We ran r2SCAN on aluminum-doped SiGe (F-43m) with a dopant concentration of 7.3×10²⁰ atoms/cm³ (3.12% of the germanium replaced) (ordered alloy, neutral dopants in a periodic supercell, undoped r2SCAN lattice parameters, without SOC) (remark: not checked against measurements) and found that its Fermi level below the valence band edge (undoped host with as many holes in rigid bands) is 0.296 eV and its density of states at the Fermi level (undoped host with as many holes in rigid bands) is 4e+21 per eV per cm³.
We ran TASK on r²SCAN geometries on Si (Fd-3m) doped with 1.56 at.% substitutional Tl (7.7×10²⁰ cm⁻³) (neutral dopants in a periodic supercell, undoped r2SCAN lattice parameters, without SOC) (remark: not checked against measurements) and found that its Fermi level below the valence band edge (undoped host with as many holes in jellium) is 0.290 eV.
When 2H-phase WS2 (P63/mmc) with 1.56% N-for-S substitution (dopant concentration 5.7×10²⁰ cm⁻³) (layered bulk, neutral dopants in a periodic supercell, undoped r2SCAN+rVV10 lattice parameters, without SOC) is calculated with r²SCAN on r²SCAN+rVV10 geometries (remark: not checked against measurements), the Fermi level below the valence band edge (undoped host with as many holes in rigid bands) is 0.357 eV and the density of states at the Fermi level (undoped host with as many holes in rigid bands) is 2.6e+21 per eV per cm³.
When thallium-doped SiGe (F-43m) with a dopant concentration of 7.3×10²⁰ atoms/cm³ (3.12% of the silicon replaced) (ordered alloy, neutral dopants in a periodic supercell, undoped r2SCAN lattice parameters, without SOC) is calculated with LAK on r²SCAN geometries (remark: not checked against measurements), the Fermi level below the valence band edge (undoped host with as many holes in rigid bands) is 0.289 eV and the density of states at the Fermi level (undoped host with as many holes in rigid bands) is 4.1e+21 per eV per cm³.
When 2H-MoS2 (P63/mmc) with As on 2.08% of the S sites (7.7×10²⁰ cm⁻³) (bulk layered crystal, periodic array of neutral dopants, at the undoped r2SCAN+rVV10 lattice, no spin-orbit coupling) is calculated with LAK on r²SCAN+rVV10 geometries (remark: not checked against measurements), the Fermi level below the valence band edge is 0.366 eV and the Fermi level below the conduction band edge is 1.382 eV.
We ran HSE06 on r²SCAN geometries on SiGe (F-43m) with In on 6.25% of the Ge sites (1.5×10²¹ cm⁻³) (ordered alloy, periodic array of neutral dopants, at the undoped r2SCAN lattice, no spin-orbit coupling) (remark: not checked against measurements) and found that its Fermi level below the valence band edge (undoped host with as many holes in rigid bands) is 0.446 eV and its density of states at the Fermi level (undoped host with as many holes in rigid bands) is 5.4e+21 per eV per cm³.
When aluminum-doped SiGe (F-43m) with a dopant concentration of 7.3×10²⁰ atoms/cm³ (3.12% of the silicon replaced) (ordered alloy, neutral dopants in a periodic supercell, undoped r2SCAN lattice parameters, without SOC) is calculated with LAK on r²SCAN geometries (remark: not checked against measurements), the Fermi level below the valence band edge (undoped host with as many holes in jellium) is 0.289 eV.
When GaAs (F-43m) with Zn on 3.12% of the Ga sites (6.9×10²⁰ cm⁻³) (periodic array of neutral dopants, at the undoped r2SCAN lattice, no spin-orbit coupling) is calculated with LAK on r²SCAN geometries (remark: not checked against measurements), the Fermi level below the valence band edge (undoped host with as many holes in rigid bands) is 0.222 eV and the density of states at the Fermi level (undoped host with as many holes in rigid bands) is 4.9e+21 per eV per cm³.
We ran LAK on r²SCAN geometries on zinc-doped GaAs (F-43m) with a dopant concentration of 8.1×10²⁰ atoms/cm³ (3.7% of the gallium replaced) (neutral dopants in a periodic supercell, undoped r2SCAN lattice parameters, without SOC) (remark: not checked against measurements) and found that its Fermi level below the valence band edge (undoped host with as many holes in rigid bands) is 0.247 eV and its density of states at the Fermi level (undoped host with as many holes in rigid bands) is 5.2e+21 per eV per cm³.
We ran HSE06 on r²SCAN+rVV10 geometries on 2H-MoS2 (P63/mmc) with V on 4.17% of the Mo sites (7.7×10²⁰ cm⁻³) (bulk layered crystal, periodic array of neutral dopants, at the undoped r2SCAN+rVV10 lattice, no spin-orbit coupling) (remark: not checked against measurements) and found that its Fermi level below the valence band edge is 0.388 eV and its Fermi level below the conduction band edge is 1.764 eV.
When silicon-doped InAs (F-43m) with a dopant concentration of 5.6×10²⁰ atoms/cm³ (3.12% of the arsenic replaced) (periodic doping, neutral charge state, lattice vectors held at pristine r2SCAN+rVV10 values, SOC off) is calculated with TASK on r²SCAN geometries (remark: not checked against measurements), the Fermi level below the valence band edge is 0.178 eV and the Fermi level below the conduction band edge is 0.838 eV.
When 3C-SiC (space group F-43m) with 0.926% of the Si atoms replaced by Ga (4.5×10²⁰ cm⁻³) (neutral dopants in a periodic supercell, undoped r2SCAN lattice parameters, without SOC) is calculated with TASK on r²SCAN geometries (remark: not checked against measurements), the Fermi level below the valence band edge (undoped host with as many holes in rigid bands) is 0.068 eV and the density of states at the Fermi level (undoped host with as many holes in rigid bands) is 9.1e+21 per eV per cm³.